Calculated properties

compound, space group, functional, result, experimental value
Ba3GeO, Pnma, "r2SCAN, of the electrons alone, at long wavelengths", refractive index anisotropy (Δn) 0.043; refractive index 3.691, -
trigonal tungsten sulfoselenide (WSeS), P31m, "r2SCAN, of the electrons alone, at long wavelengths", refractive index anisotropy (Δn) 1.285; refractive index 3.724, -
pyrochlore aluminum fluoride, -, "r2SCAN, of the electrons alone, at long wavelengths", refractive index anisotropy (Δn) 0.000; refractive index 1.299, AlF3 (R-3c): refractive index 1.38 (average index)
LiBi3S5, C2/m, "r2SCAN, of the electrons alone, at long wavelengths", refractive index anisotropy (Δn) 0.515; refractive index 3.367, -
monoclinic gallium vanadate (GaVO4), Pc, "r2SCAN, of the electrons alone, at long wavelengths", refractive index anisotropy (Δn) 0.013; refractive index 1.682, -
Mg6Hf2N6ClF, Fm-3m, "r2SCAN, of the electrons alone, at long wavelengths", refractive index anisotropy (Δn) 0.000; refractive index 2.456, -
tetragonal BeB2S4, I-4, "r2SCAN, of the electrons alone, at long wavelengths", refractive index anisotropy (Δn) 0.040; refractive index 2.459, -
monoclinic HfMgY2O6, P2_1/c, "r2SCAN, of the electrons alone, at long wavelengths", refractive index anisotropy (Δn) 0.056; refractive index 2.006, -
Cu2SnSiS4, P3121, "r2SCANh, of the electrons alone, at long wavelengths", refractive index anisotropy (Δn) 0.120; refractive index 2.713, -
orthorhombic strontium cyanamide (SrCN2), Pnnm, "r2SCANh, of the electrons alone, at long wavelengths", refractive index anisotropy (Δn) 0.292; refractive index 1.718, -
Ca3Ti2O7, Cmc21, "r2SCAN, of the electrons alone, at long wavelengths", refractive index anisotropy (Δn) 0.042; refractive index 2.208, "refractive index 2.16 (at 589 nm, along c)"
orthorhombic LiAlC2N4, Pbcn, "B3LYP, of the electrons alone, at long wavelengths", refractive index anisotropy (Δn) 0.516; refractive index 1.834, -
rhombohedral aluminum perrhenate (AlRe3O12), R3, "r2SCANh, of the electrons alone, at long wavelengths", refractive index anisotropy (Δn) 0.018; refractive index 1.598, -
orthorhombic Cd2MgCaO4, Pmn2_1, "r2SCAN, of the electrons alone, at long wavelengths", refractive index anisotropy (Δn) 0.032; refractive index 1.944, -
Ta3V5O20, P1, "r2SCAN+U, of the electrons alone, at long wavelengths", refractive index anisotropy (Δn) 0.202; refractive index 2.227, -
orthorhombic BeMgSiO4, Pnma, "r2SCAN, of the electrons alone, at long wavelengths", refractive index anisotropy (Δn) 0.040; refractive index 1.674, -
orthorhombic Be2SrSi2O7, Pmn2_1, "r2SCAN, of the electrons alone, at long wavelengths", refractive index anisotropy (Δn) 0.008; refractive index 1.677, -
rhombohedral NbTaBaO6, R3, "r2SCANh, of the electrons alone, at long wavelengths", refractive index anisotropy (Δn) 0.213; refractive index 1.851, -
triclinic ordered Hf0.75Zr0.25O2, P1, "r2SCAN, of the electrons alone, at long wavelengths", refractive index anisotropy (Δn) 0.056; refractive index 2.188, -
tetragonal Ta2TiO4N2, P4_2/mnm, "r2SCAN, of the electrons alone, at long wavelengths", refractive index anisotropy (Δn) 0.045; refractive index 2.848, -
LuB3O6, Cc, "r2SCAN, of the electrons alone, at long wavelengths", refractive index anisotropy (Δn) 0.114; refractive index 1.707, -
tetragonal GaLuCs2O4, I-4, "r2SCANh, of the electrons alone, at long wavelengths", refractive index anisotropy (Δn) 0.022; refractive index 1.760, -
monoclinic Bi2CaO4, C2/c, "r2SCANh, of the electrons alone, at long wavelengths", refractive index anisotropy (Δn) 0.151; refractive index 2.067, -
beta-cristobalite SiO2, I-42d, "r2SCAN, of the electrons alone, at long wavelengths", refractive index anisotropy (Δn) 0.003; refractive index 1.460, "SiO2 (phase not stated): size of the birefringence 0.009; SiO2 (quartz, P3121): refractive index 1.553 (at 589.3 nm, 293 K)"
orthorhombic ordered Ga0.75Al0.25P, Pmn2_1, "HSEsol, of the electrons alone, at long wavelengths", refractive index anisotropy (Δn) 0.060; refractive index 2.917, -
rutile HfO2, P42/mnm, "PBE0, of the electrons alone, at long wavelengths", refractive index anisotropy (Δn) 0.116; refractive index 2.018, HfO2 (phase not stated): refractive index 2.08 (at 480 nm)
monoclinic metaboric acid (HBO2), P2_1, "r2SCAN, of the electrons alone, at long wavelengths", refractive index anisotropy (Δn) 0.092; refractive index 1.649, HBO2 (phase not stated): refractive index 1.619 (at 589 nm)
MgSbSe2Cl, P21/m, "HSE06+D3, of the electrons alone, at long wavelengths", refractive index anisotropy (Δn) 0.630; refractive index 2.510, -
triclinic Ti5Mn6Ge7O30, P-1, "HSE06, on the structure from r2SCAN+U, of the electrons alone, at long wavelengths", refractive index anisotropy (Δn) 0.112, -
NaLiAlBTe4, I-4, "B3LYP, of the electrons alone, at long wavelengths", refractive index anisotropy (Δn) 0.027; refractive index 2.406, -
monoclinic Ti2ScNaO6, P2_1/m, "PBE0, of the electrons alone, at long wavelengths", refractive index anisotropy (Δn) 0.404; refractive index 1.871, -
cubic BaTiO3, Pm-3m, "HSE06, of the electrons alone, at long wavelengths", refractive index anisotropy (Δn) 0.000; refractive index 2.330, "refractive index 2.42 (cubic, paraelectric phase at the Curie point); BaTiO3 (P4mm): size of the birefringence 0.097 (single crystal, at 450 nm)"